We ran DFT-PBEsol on rhombohedral Sc2SbAsO6 (space group R3m) and found that its bulk modulus is 88 GPa.